DFT results

r2SCAN gives Y4Pb3Si in Amm2, No. 38 a calculated energy band gap of 0.00 eV.

r²SCAN+rVV10 gives Ba4H4ICl3 in P4mm, No. 99 a calculated energy band gap of 3.45 eV.

HSE06 predicts that ordered Ba0.5Sr0.5O in I41/amd, No. 141 has a calculated energy band gap of 3.79 eV.

HSE06 gives Na2SiH6 in P-3m1, No. 164 a calculated energy band gap of 1.88 eV.

HSE06 predicts that cubic NaMgF3 has a calculated energy band gap of 8.27 eV.

HSE06 gives Pa2SnO6 in P-31m a calculated energy band gap of 3.19 eV.

r2SCAN predicts that ZrTa2Tc2Ru in Cmmm, No. 65 has a calculated energy band gap of 0.00 eV.

DD-r²SCANH with spin-orbit coupling gives ordered Mg0.5Zn0.5As2 in F222, No. 22 a calculated energy band gap of 1.79 eV.

r²SCAN+rVV10 predicts that Ta2BS2 in R-3m has a calculated energy band gap of 0.00 eV.

r2SCAN predicts that Na2SrPb2Te4 in R-3m, No. 166 has a calculated energy band gap of 1.90 eV.

r2SCAN gives Ni2BeSi2 in P-3m1, No. 164 a calculated energy band gap of 0.00 eV.

r2SCAN predicts that orthorhombic KNbO3 has a calculated energy band gap of 2.50 eV.

HSE06 gives Sr(OH)F in Pmn21, No. 31 a calculated energy band gap of 6.45 eV.

r²SCAN+rVV10 gives ZrBrCl in R3m, No. 160 a calculated energy band gap of 0.93 eV.

r²SCAN+rVV10 gives Sr3Nb2O7 in I4/mmm, No. 139 a calculated energy band gap of 0.00 eV.

HSE06 gives BaLaCrS4 in I4mm, No. 107 a calculated energy band gap of 2.18 eV.

r2SCAN predicts that CsCo2TaSe6 in P-31m, No. 162 has a calculated energy band gap of 0.51 eV.

HSE06 gives CdZn3Ti2O8 in C2, No. 5 a calculated energy band gap of 3.53 eV.

HSE06 gives CsAuSe2 in P4/mbm, No. 127 a calculated energy band gap of 1.70 eV.

HSE06 predicts that cubic K2TeCl6 has a calculated energy band gap of 3.11 eV.

r2SCAN predicts that Ba2PdH6 in I4/mmm, No. 139 has a calculated energy band gap of 0.86 eV.

GW (G₀W₀@r²SCAN) gives CsSb(CO3)F2 in P-1, No. 2 a calculated energy band gap of 7.06 eV.

PBEsol gives Ba(N3)F in P63/mmc, No. 194 a calculated energy band gap of 3.89 eV.

r²SCAN+rVV10 predicts that Ba2NiTiO5 in Pmmm, No. 47 has a calculated energy band gap of 0.00 eV.